Computed values

compound & method & remark & result \\
\hline
amorphous Ga$_{12}$Se$_{53}$S$_{35}$ & r²SCAN+rVV10 & a learned potential made the glass; this method failed its lab check; its conductivities tend to be low & Allen-Feldman thermal conductivity (600 K) 0.149 W/(m K) \\
amorphous 20.5Bi$_2$O$_3$·8.4TiO$_2$·71.1TeO$_2$ & r²SCAN+rVV10 & a learned potential made the glass; this method failed its lab check; its conductivities tend to be low & Allen-Feldman thermal conductivity (100 K) 0.286 W/(m K); Allen-Feldman thermal conductivity (150 K) 0.365 W/(m K); Allen-Feldman thermal conductivity (200 K) 0.421 W/(m K); Allen-Feldman thermal conductivity (250 K) 0.460 W/(m K); Allen-Feldman thermal conductivity (400 K) 0.525 W/(m K); Allen-Feldman thermal conductivity (500 K) 0.545 W/(m K) \\
amorphous La64Hf30Zr6 oxide & r²SCAN+rVV10 & a learned potential made the glass; this method failed its lab check; its conductivities tend to be low & Allen-Feldman thermal conductivity (100 K) 0.427 W/(m K); Allen-Feldman thermal conductivity (150 K) 0.564 W/(m K); Allen-Feldman thermal conductivity (200 K) 0.658 W/(m K); Allen-Feldman thermal conductivity (250 K) 0.720 W/(m K); Allen-Feldman thermal conductivity (400 K) 0.811 W/(m K); Allen-Feldman thermal conductivity (500 K) 0.837 W/(m K) \\
amorphous 88.3HfO$_2$·8.4Al$_2$O$_3$·3.4La$_2$O$_3$ & r²SCAN+rVV10 & a learned potential made the glass; this method failed its lab check; its conductivities tend to be low & Allen-Feldman thermal conductivity (100 K) 0.395 W/(m K); Allen-Feldman thermal conductivity (150 K) 0.549 W/(m K); Allen-Feldman thermal conductivity (200 K) 0.668 W/(m K); Allen-Feldman thermal conductivity (250 K) 0.757 W/(m K); Allen-Feldman thermal conductivity (400 K) 0.903 W/(m K); Allen-Feldman thermal conductivity (500 K) 0.949 W/(m K) \\